| Crystal | Case | Method | Remark | Result |
|---|---|---|---|---|
| low-k OSG Si-O scission by F⁻(aq) with NH4⁺(aq) (cluster model Si(CH3)2(OH)-OSi(OH)3) | 3 further explicit waters, etchant at 1 mol/L, its parts already together, associative path | PBE0-D3(BJ)/SMD//B3LYP-D4 | this method missed its lab check | Gibbs energy of the reactant complex relative to the separated reactants (25 °C) -2.6 kJ/mol; Gibbs energy of the first transition state relative to the separated reactants (Si-F forms, 25 °C) 71.8 kJ/mol; Gibbs energy of the intermediate relative to the separated reactants (adduct, 25 °C) 52.7 kJ/mol; Gibbs energy of the second transition state relative to the separated reactants (Si-O breaks and H transfer, 25 °C) 68.0 kJ/mol; Gibbs energy of the product complex relative to the separated reactants (25 °C) 23.2 kJ/mol |
| aqueous oxidation of the Si-B bond of SiH2(OH)-BH3⁻ (a cluster model of boron-doped silicon) by H2O2 with NH3 | 3 further explicit waters, etchant at 1 mol/L, its parts already together, one-step oxidation | DLPNO-CCSD(T)/CBS//B3LYP-D4 plus ωB97M-V/SMD solvation | this method missed its lab check | Gibbs energy of the reactant complex relative to the separated reactants (25 °C) 22.9 kJ/mol; Gibbs energy of the transition state relative to the separated reactants (Si-O forms, B-O forms, Si-B breaks and O-O breaks, 25 °C) 99.0 kJ/mol; Gibbs energy of the product complex relative to the separated reactants (25 °C) -474.3 kJ/mol |
| aqueous HF-assisted H2O2 oxidation of the Ge-H bond of Ge(SiH3)3-H, a cluster model for SiGe | 3 further explicit waters, etchant at 1 mol/L, its parts already together, one-step oxidation | PBE0-D3(BJ)/SMD//B3LYP-D4 | this method missed its lab check | Gibbs energy of the reactant complex relative to the separated reactants (25 °C) 26.5 kJ/mol; Gibbs energy of the transition state relative to the separated reactants (Ge-O forms, H-O forms, Ge-H breaks, O-O breaks and H transfer, 25 °C) 114.5 kJ/mol; Gibbs energy of the product complex relative to the separated reactants (25 °C) -334.0 kJ/mol |
| aqueous-phase scission of the molybdenum–oxygen bond in MoO2(OH)-OMoO2OH (a molecular model for MoO3) by the OH⁻ ion | 4 further explicit waters, etchant at 1 mol/L, hydrolysis | LC-ωPBE-D3(BJ)/SMD//B3LYP-D4 | this method missed its lab check; includes the metal's uptake of water; the metal may hold too few waters; forms with a further bridge, which can be much lower, were left out | Gibbs energy of the reactant complex relative to the separated reactants (25 °C) -94.2 kJ/mol; Gibbs energy of the transition state relative to the separated reactants (Mo-O breaks, 25 °C) -51.3 kJ/mol; Gibbs energy of the product complex relative to the separated reactants (25 °C) -74.7 kJ/mol |
| aqueous-phase scission of the silicon–oxygen bond in Si(OH)2F-OSi(OH)3 (a molecular model for SiO2) by the HF2⁻ ion | no further explicit waters, etchant at 1 mol/L, associative path | ωB97M-V/C-PCM//B3LYP-D4 | this method missed its lab check; with so few waters the separated reactants lie too high, so the etchant seems too reactive | Gibbs energy of the reactant complex relative to the separated reactants (25 °C) -15.7 kJ/mol; Gibbs energy of the first transition state relative to the separated reactants (Si-F forms, 25 °C) 5.1 kJ/mol; Gibbs energy of the intermediate relative to the separated reactants (adduct, 25 °C) -12.4 kJ/mol; Gibbs energy of the second transition state relative to the separated reactants (Si-O breaks and H transfer, 25 °C) 21.8 kJ/mol; Gibbs energy of the product complex relative to the separated reactants (25 °C) -33.2 kJ/mol |
| Si–O bond hydrolysis of SiH(SiH3)2–OH (Si cluster model) in water | 3 further explicit waters, in pure water, associative path | ωB97M-V/SMD//B3LYP-D4 | this method missed its lab check | Gibbs energy of the reactant complex relative to the separated reactants (25 °C) 12.8 kJ/mol; Gibbs energy of the first intermediate relative to the separated reactants (adduct, 25 °C) 95.8 kJ/mol; Gibbs energy of the second intermediate relative to the separated reactants (adduct, 25 °C) 83.9 kJ/mol; Gibbs energy of the third transition state relative to the separated reactants (Si-O breaks, 25 °C) 86.1 kJ/mol; Gibbs energy of the product complex relative to the separated reactants (25 °C) 12.9 kJ/mol |
| oxidation of the Ge-Si bond in the SiGe cluster model GeH2F-SiH3 by aqueous peracetic acid | 3 further explicit waters, etchant at 1 mol/L, multistep oxidation | LC-ωPBE-D3(BJ)/SMD//B3LYP-D4 | this method missed its lab check | Gibbs energy of the reactant complex relative to the separated reactants (25 °C) 22.0 kJ/mol; Gibbs energy of the first transition state relative to the separated reactants (Si-O forms, 25 °C) 91.6 kJ/mol; Gibbs energy of the intermediate relative to the separated reactants (with the bond whole, 25 °C) 82.8 kJ/mol; Gibbs energy of the second transition state relative to the separated reactants (Ge-O forms, Ge-Si breaks, O-O breaks and H transfer, 25 °C) 112.2 kJ/mol; Gibbs energy of the product complex relative to the separated reactants (25 °C) -423.1 kJ/mol |
| the aqueous cleavage of the Ge-Ge bond of GeH(GeH3)2-GeH3 (a cluster model of germanium) by HF with H3O⁺ | 3 further explicit waters, etchant at 1 mol/L, its parts already together, dissociative path | LC-ωPBE-D3(BJ)/SMD//B3LYP-D4 | this method missed its lab check; a structure keeps a stray imaginary mode | Gibbs energy of the reactant complex relative to the separated reactants (25 °C) 26.2 kJ/mol |
| aqueous-phase Si–F scission of Si(OH)3-F by the OH⁻ ion | 1 further explicit water, etchant at 1 mol/L, associative path | LC-ωPBE-D3(BJ)/SMD//B3LYP-D4 | this method missed its lab check; with so few waters the separated reactants lie too high, so the etchant seems too reactive | Gibbs energy of the reactant complex relative to the separated reactants (25 °C) -36.5 kJ/mol; Gibbs energy of the first transition state relative to the separated reactants (Si-O forms and H transfer, 25 °C) 11.0 kJ/mol; Gibbs energy of the intermediate relative to the separated reactants (adduct, 25 °C) -47.3 kJ/mol; Gibbs energy of the second transition state relative to the separated reactants (Si-F breaks, 25 °C) -35.6 kJ/mol; Gibbs energy of the product complex relative to the separated reactants (25 °C) -54.9 kJ/mol |
| H3PO4 attack on a Zr(OH)F2-OZr(OH)3 cluster representing ZrO2 with Zr–O bond rupture in aqueous medium | 3 further explicit waters, etchant at 1 mol/L, a path on which the metal first binds the new group | PBE0-D3(BJ)/SMD//B3LYP-D4 | this method missed its lab check; includes the metal's uptake of water; the metal may hold too few waters; forms with a further bridge, which can be much lower, were left out | Gibbs energy of the reactant complex relative to the separated reactants (25 °C) -89.5 kJ/mol; Gibbs energy of the first transition state relative to the separated reactants (Zr-O forms, 25 °C) -79.9 kJ/mol; Gibbs energy of the first intermediate relative to the separated reactants (with the bond whole and a new group other than water on the metal, 25 °C) -123.0 kJ/mol; Gibbs energy of the second transition state relative to the separated reactants (H transfer, 25 °C) -98.6 kJ/mol; Gibbs energy of the second intermediate relative to the separated reactants (with the bond whole and a new group other than water on the metal, 25 °C) -111.9 kJ/mol; Gibbs energy of the third transition state relative to the separated reactants (Zr-O forms, 25 °C) -86.6 kJ/mol |
| the aqueous cleavage of the Si-N bond of Si(OH)3-NH2 (a cluster model of silicon nitride) by H3PO4 | 6 further explicit waters, etchant at 1 mol/L, associative path | ωB97M-V/SMD//B3LYP-D4 | this method missed its lab check | Gibbs energy of the reactant complex relative to the separated reactants (25 °C) -3.9 kJ/mol; Gibbs energy of the intermediate relative to the separated reactants (adduct, 25 °C) -22.5 kJ/mol; Gibbs energy of the second transition state relative to the separated reactants (Si-N breaks, 25 °C) 4.3 kJ/mol; Gibbs energy of the product complex relative to the separated reactants (25 °C) -64.7 kJ/mol |
| aqueous cleavage of the B-O bond of B(OH)2-OPO(OH)2 (a cluster model of borophosphosilicate glass) by water (helped by H3PO4) | 3 further explicit waters, etchant at 1 mol/L, associative path | ωB97M-V/SMD//B3LYP-D4 | this method missed its lab check | Gibbs energy of the reactant complex relative to the separated reactants (25 °C) -9.6 kJ/mol |
| aqueous cleavage of the Si-C bond of SiF3-CH2NH2 (a cluster model of a low-k film, as made or after a plasma) by F⁻ | 3 further explicit waters, etchant at 1 mol/L, associative path | ωB97M-V/C-PCM//B3LYP-D4 | this method missed its lab check | Gibbs energy of the reactant complex relative to the separated reactants (25 °C) 42.2 kJ/mol; Gibbs energy of the first intermediate relative to the separated reactants (adduct, 25 °C) -40.5 kJ/mol; Gibbs energy of the second transition state relative to the separated reactants (Si-F forms, 25 °C) -9.6 kJ/mol; Gibbs energy of the second intermediate relative to the separated reactants (adduct, 25 °C) -43.8 kJ/mol; Gibbs energy of the third transition state relative to the separated reactants (Si-C breaks and 3 H transfers, 25 °C) 63.6 kJ/mol; Gibbs energy of the product complex relative to the separated reactants (25 °C) -137.9 kJ/mol |
| aqueous-phase oxidation of the Si-Si bond of SiH3-SiH3 (Si cluster model) by H2O2 | 2 further explicit waters, etchant at 1 mol/L, multistep oxidation | ωB97M-V/SMD//B3LYP-D4 | this method missed its lab check | Gibbs energy of the reactant complex relative to the separated reactants (25 °C) 28.8 kJ/mol; Gibbs energy of the first transition state relative to the separated reactants (Si-O forms, 25 °C) 118.0 kJ/mol; Gibbs energy of the intermediate relative to the separated reactants (with the bond whole, 25 °C) 112.6 kJ/mol; Gibbs energy of the second transition state relative to the separated reactants (Si-O forms, Si-Si breaks and O-O breaks, 25 °C) 117.5 kJ/mol; Gibbs energy of the product complex relative to the separated reactants (25 °C) -478.6 kJ/mol |
| the aqueous cleavage of the Si-N bond of SiF3-NHSiH3 (a cluster model of silicon nitride) by acid hydrolysis with H3O⁺ | 6 further explicit waters, etchant at 1 mol/L, associative path | ωB97M-V/C-PCM//B3LYP-D4 | this method missed its lab check | Gibbs energy of the reactant complex relative to the separated reactants (25 °C) 34.8 kJ/mol; Gibbs energy of the first transition state relative to the separated reactants (Si-O forms, 25 °C) 45.9 kJ/mol; Gibbs energy of the first intermediate relative to the separated reactants (adduct, 25 °C) 39.9 kJ/mol; Gibbs energy of the second transition state relative to the separated reactants (H transfer, 25 °C) 46.2 kJ/mol; Gibbs energy of the second intermediate relative to the separated reactants (adduct, 25 °C) 42.9 kJ/mol; Gibbs energy of the third transition state relative to the separated reactants (H transfer, 25 °C) 35.4 kJ/mol |
| Si-Si oxidation step for Si in HCl/H2O2/H2O solution (cluster model: Si(SiH3)3-SiH3) | 3 further explicit waters, etchant at 1 mol/L, its parts already together, one-step oxidation | ωB97M-V/SMD//B3LYP-D4 | this method missed its lab check | Gibbs energy of the reactant complex relative to the separated reactants (25 °C) 25.1 kJ/mol; Gibbs energy of the transition state relative to the separated reactants (2 Si-O bonds form, Si-Si breaks, O-O breaks and 2 H transfers, 25 °C) 127.7 kJ/mol; Gibbs energy of the product complex relative to the separated reactants (25 °C) -448.4 kJ/mol |
| reaction Si(CH2Cl)(CH3)2-OSiH3 + HF2⁻ (aqueous Si–O cleavage, cluster model for silylated oxides or low-k films) | 3 further explicit waters, etchant at 1 mol/L, associative path | ωB97M-V/C-PCM//B3LYP-D4 | this method missed its lab check | Gibbs energy of the reactant complex relative to the separated reactants (25 °C) 35.2 kJ/mol; Gibbs energy of the first transition state relative to the separated reactants (Si-F forms and 2 H transfers, 25 °C) 81.1 kJ/mol; Gibbs energy of the intermediate relative to the separated reactants (adduct, 25 °C) 75.5 kJ/mol; Gibbs energy of the product complex relative to the separated reactants (25 °C) 43.7 kJ/mol |
| aqueous-phase scission of the silicon–oxygen bond in Si(OSiH3)(OH)2-OH (a molecular model for SiO2) by the H2F3⁻ ion | 3 further explicit waters, etchant at 1 mol/L, associative path | ωB97M-V/SMD//B3LYP-D4 | this method missed its lab check | Gibbs energy of the reactant complex relative to the separated reactants (25 °C) 6.8 kJ/mol; Gibbs energy of the first transition state relative to the separated reactants (Si-F forms and H transfer, 25 °C) 45.4 kJ/mol; Gibbs energy of the first intermediate relative to the separated reactants (adduct, 25 °C) 26.6 kJ/mol; Gibbs energy of the second intermediate relative to the separated reactants (adduct, 25 °C) 16.4 kJ/mol; Gibbs energy of the second transition state relative to the separated reactants (Si-O breaks, 25 °C) 18.2 kJ/mol; Gibbs energy of the product complex relative to the separated reactants (25 °C) -2.4 kJ/mol |
| H2SO5-mediated Si–Si oxidation in water at the SiH(OH)-Si edge unit of a Si(100) cluster model (ten-atom Si cage, dangling bonds saturated with hydrogen) | 3 further explicit waters, etchant at 1 mol/L, its parts already together, multistep oxidation | ωB97M-V/SMD//B3LYP-D4 | this method missed its lab check | Gibbs energy of the reactant complex relative to the separated reactants (25 °C) 17.7 kJ/mol; Gibbs energy of the first transition state relative to the separated reactants (Si-O forms and 2 H transfers, 25 °C) 95.1 kJ/mol; Gibbs energy of the intermediate relative to the separated reactants (adduct, 25 °C) 90.6 kJ/mol; Gibbs energy of the second transition state relative to the separated reactants (Si-O forms, Si-Si breaks, O-O breaks and H transfer, 25 °C) 104.0 kJ/mol; Gibbs energy of the product complex relative to the separated reactants (25 °C) -484.8 kJ/mol |
| H3PO4 attack on a Ge(OH)-OGeOH cluster representing GeO with Ge–O bond rupture in aqueous medium | 3 further explicit waters, etchant at 1 mol/L, associative path | PBE0-D3(BJ)/SMD//B3LYP-D4 | this method missed its lab check | Gibbs energy of the reactant complex relative to the separated reactants (25 °C) 7.3 kJ/mol; Gibbs energy of the first intermediate relative to the separated reactants (adduct, 25 °C) -23.1 kJ/mol; Gibbs energy of the second intermediate relative to the separated reactants (adduct, 25 °C) -22.7 kJ/mol; Gibbs energy of the product complex relative to the separated reactants (25 °C) -12.8 kJ/mol |
| the aqueous cleavage of the Ge-O bond of GeH(SiH3)2-OH (a cluster model of SiGe) by H2O2 (keeping its O-O bond) | 3 further explicit waters, etchant at 1 mol/L, direct path with no adduct | r2SCAN-D4/SMD//B3LYP-D4 | this method missed its lab check | Gibbs energy of the reactant complex relative to the separated reactants (25 °C) 18.8 kJ/mol; Gibbs energy of the transition state relative to the separated reactants (Ge-O forms, Ge-O breaks and 4 H transfers, 25 °C) 67.2 kJ/mol; Gibbs energy of the product complex relative to the separated reactants (25 °C) 13.4 kJ/mol |
| acid hydrolysis of the Ge-O bond in GeH3-OH by aqueous H3O⁺ | 3 further explicit waters, etchant at 1 mol/L, associative path | ωB97M-V/C-PCM//B3LYP-D4 | this method missed its lab check | Gibbs energy of the reactant complex relative to the separated reactants (25 °C) 20.9 kJ/mol; Gibbs energy of the first transition state relative to the separated reactants (Ge-O forms and H transfer, 25 °C) 30.4 kJ/mol; Gibbs energy of the intermediate relative to the separated reactants (adduct, 25 °C) 19.1 kJ/mol; Gibbs energy of the second transition state relative to the separated reactants (Ge-O breaks and H transfer, 25 °C) 33.4 kJ/mol; Gibbs energy of the product complex relative to the separated reactants (25 °C) 20.2 kJ/mol |
| attack of aqueous HF2⁻, accompanied by NH4⁺, that breaks the Ge–Ge bond of the Ge cluster model GeH2(OH)-GeH3 | 3 further explicit waters, etchant at 1 mol/L, its parts already together, direct path with no adduct | r2SCAN-D4/SMD//B3LYP-D4 | this method missed its lab check | Gibbs energy of the reactant complex relative to the separated reactants (25 °C) 22.9 kJ/mol; Gibbs energy of the first transition state relative to the separated reactants (Ge-F forms, Ge-Ge breaks and 2 H transfers, 25 °C) 127.2 kJ/mol; Gibbs energy of the intermediate relative to the separated reactants (with the bond broken and a new group on the center, 25 °C) 116.0 kJ/mol; Gibbs energy of the second transition state relative to the separated reactants (H transfer, 25 °C) 109.5 kJ/mol; Gibbs energy of the product complex relative to the separated reactants (25 °C) 1.1 kJ/mol |
| HF attack on a WO2(OH)-OWO2OH cluster representing WO3 with W–O bond rupture in aqueous medium | 2 further explicit waters, etchant at 1 mol/L, a path on which the metal first binds the new group | ωB97M-V/C-PCM//B3LYP-D4 | this method missed its lab check; includes the metal's uptake of water; the metal may hold too few waters; forms with a further bridge, which can be much lower, were left out | Gibbs energy of the reactant complex relative to the separated reactants (25 °C) -29.0 kJ/mol; Gibbs energy of the first transition state relative to the separated reactants (W-F forms and H transfer, 25 °C) -32.4 kJ/mol; Gibbs energy of the first intermediate relative to the separated reactants (with the bond whole and a new group other than water on the metal, 25 °C) -60.1 kJ/mol; Gibbs energy of the second transition state relative to the separated reactants (2 H transfers, 25 °C) -13.4 kJ/mol; Gibbs energy of the second intermediate relative to the separated reactants (with the bond whole and a new group other than water on the metal, 25 °C) -62.4 kJ/mol; Gibbs energy of the product complex relative to the separated reactants (25 °C) -43.5 kJ/mol |
| the aqueous cleavage of the Ge-Si bond of GeH2(SiH3)-SiH3 (a cluster model of SiGe) by F⁻ | 1 further explicit water, etchant at 1 mol/L, direct path with no adduct | PBE0-D3(BJ)/SMD//B3LYP-D4 | this method missed its lab check; with so few waters the separated reactants lie too high, so the etchant seems too reactive | Gibbs energy of the reactant complex relative to the separated reactants (25 °C) 29.1 kJ/mol; Gibbs energy of the first transition state relative to the separated reactants (Ge-F forms, Ge-O forms and Ge-Si breaks, 25 °C) 133.0 kJ/mol; Gibbs energy of the intermediate relative to the separated reactants (with the bond broken and a new group on the center, 25 °C) 130.2 kJ/mol; Gibbs energy of the second transition state relative to the separated reactants (H transfer, 25 °C) 137.2 kJ/mol; Gibbs energy of the product complex relative to the separated reactants (25 °C) 53.0 kJ/mol |
| cluster-model (Si10, H-capped, (100)-like) edge Si(OH)F-Si bond under oxidation by H2O2 with HF in aqueous solution | 3 further explicit waters, etchant at 1 mol/L, its parts already together, multistep oxidation | r2SCAN-D4/SMD//B3LYP-D4 | this method missed its lab check | Gibbs energy of the reactant complex relative to the separated reactants (25 °C) 16.4 kJ/mol; Gibbs energy of the first transition state relative to the separated reactants (Si-O forms and H transfer, 25 °C) 45.0 kJ/mol; Gibbs energy of the intermediate relative to the separated reactants (adduct, 25 °C) 34.7 kJ/mol; Gibbs energy of the second transition state relative to the separated reactants (Si-O forms, Si-Si breaks, O-O breaks and H transfer, 25 °C) 28.6 kJ/mol; Gibbs energy of the product complex relative to the separated reactants (25 °C) -501.3 kJ/mol |
| the aqueous cleavage of the Al-N bond of Al(OH)2(H2O)-NH2 (a cluster model of AlN) by OH⁻ | 3 further explicit waters, etchant at 1 mol/L, hydrolysis | ωB97M-V/C-PCM//B3LYP-D4 | this method missed its lab check; includes the metal's uptake of water; the metal may hold too few waters | Gibbs energy of the reactant complex relative to the separated reactants (25 °C) -21.1 kJ/mol; Gibbs energy of the transition state relative to the separated reactants (Al-N breaks, 25 °C) -24.6 kJ/mol; Gibbs energy of the product complex relative to the separated reactants (25 °C) -42.0 kJ/mol |
| aqueous-phase reaction in which H2O2 oxidizes the Ge-H bond of a Ge(SiH3)(OH)2-H cluster used to model SiGe | 3 further explicit waters, etchant at 1 mol/L, multistep oxidation | PBE0-D3(BJ)/SMD//B3LYP-D4 | this method missed its lab check | Gibbs energy of the reactant complex relative to the separated reactants (25 °C) 14.0 kJ/mol; Gibbs energy of the intermediate relative to the separated reactants (adduct, 25 °C) 80.4 kJ/mol; Gibbs energy of the second transition state relative to the separated reactants (H-O forms, Ge-H breaks and O-O breaks, 25 °C) 133.5 kJ/mol; Gibbs energy of the product complex relative to the separated reactants (25 °C) -364.9 kJ/mol |
| Si–C bond cleavage in the SiC or SiCO cluster model Si(OH)3-CH2Si(OH)3 by F⁻ in aqueous solution | 3 further explicit waters, etchant at 1 mol/L, associative path | LC-ωPBE-D3(BJ)/SMD//B3LYP-D4 | this method missed its lab check | Gibbs energy of the reactant complex relative to the separated reactants (25 °C) 14.7 kJ/mol; Gibbs energy of the first transition state relative to the separated reactants (Si-F forms, 25 °C) 46.0 kJ/mol; Gibbs energy of the intermediate relative to the separated reactants (adduct, 25 °C) 44.5 kJ/mol; Gibbs energy of the second transition state relative to the separated reactants (Si-C breaks and H transfer, 25 °C) 146.2 kJ/mol; Gibbs energy of the product complex relative to the separated reactants (25 °C) -50.3 kJ/mol |
| H2O2-mediated Sc–O bond scission in the Sc2O3 model cluster ScCl2(H2O)-OSc(OH)2(H2O) in water without cleavage of the etchant's O–O bond | 3 further explicit waters, etchant at 1 mol/L, a path on which the metal first binds the new group | ωB97M-V/C-PCM//B3LYP-D4 | this method missed its lab check; includes the metal's uptake of water; the metal may hold too few waters; forms with a further bridge, which can be much lower, were left out | Gibbs energy of the reactant complex relative to the separated reactants (25 °C) -104.1 kJ/mol; Gibbs energy of the first intermediate relative to the separated reactants (with the bond whole and a new group other than water on the metal, 25 °C) -142.6 kJ/mol; Gibbs energy of the second intermediate relative to the separated reactants (with the bond whole and a new group other than water on the metal, 25 °C) -158.2 kJ/mol; Gibbs energy of the third transition state relative to the separated reactants (Sc-O forms, Sc-O breaks and H transfer, 25 °C) -104.8 kJ/mol; Gibbs energy of the product complex relative to the separated reactants (25 °C) -128.0 kJ/mol |
| aqueous cleavage of the Si-Si bond of Si(OH)-Si at a corner of a ten-atom cage cut from silicon and capped with H, as on a (111) face (a cluster model of silicon) by acid hydrolysis with H3O⁺ | 3 further explicit waters, etchant at 1 mol/L, direct path with no adduct | ωB97M-V/SMD//B3LYP-D4 | this method missed its lab check; probably too high, as the hydronium must stay beside the bond | Gibbs energy of the reactant complex relative to the separated reactants (25 °C) 29.1 kJ/mol; Gibbs energy of the transition state relative to the separated reactants (Si-O forms, Si-Si breaks and 3 H transfers, 25 °C) 154.4 kJ/mol; Gibbs energy of the product complex relative to the separated reactants (25 °C) -29.9 kJ/mol |
| HF-induced Hf–O bond scission in Hf(OSiH3)2(OH)-OSiH3 (a cluster representing hafnium silicate) in water | 3 further explicit waters, etchant at 1 mol/L, a path on which the metal first binds the new group | PBE0-D3(BJ)/SMD//B3LYP-D4 | this method missed its lab check; includes the metal's uptake of water; the metal may hold too few waters; forms with a further bridge, which can be much lower, were left out | Gibbs energy of the reactant complex relative to the separated reactants (25 °C) -45.3 kJ/mol; Gibbs energy of the first transition state relative to the separated reactants (Hf-F forms, 25 °C) 5.1 kJ/mol; Gibbs energy of the first intermediate relative to the separated reactants (with the bond whole and a new group other than water on the metal, 25 °C) -69.9 kJ/mol; Gibbs energy of the second transition state relative to the separated reactants (3 H transfers, 25 °C) -44.2 kJ/mol; Gibbs energy of the second intermediate relative to the separated reactants (with the bond whole and a new group other than water on the metal, 25 °C) -41.4 kJ/mol; Gibbs energy of the third transition state relative to the separated reactants (Hf-O breaks, 25 °C) -5.2 kJ/mol |